First-principles data

r2SCAN run on regular Al-O bond near the interface of amorphous Al2O3 on β-Ga2O3(-201), 1.7 Å into the amorphous Al2O3 from interface 1, total charge 0, reaction: among the atoms of Al-O + H2, a step that breaks Al-O and forms Al-H (remark: one path at one site in one model; a more direct path may be much lower; an end point may not be fully relaxed; the path dips below its start; only H's modes are counted, with one too many at the saddle; not checked against measurements) finished: ZPE correction to the forward barrier (H) = -0.086 eV, zero-point energy contribution to the forward reaction barrier for deuterium = -0.061 eV, zero-point shift of the backward barrier, protium = -0.094 eV, ZPVE correction to the reverse reaction barrier with D = -0.066 eV, ZPE correction to the reaction energy (H) = 0.008 eV, zero-point vibrational energy (ZPVE) correction to the energy of reaction, deuterium case = 0.006 eV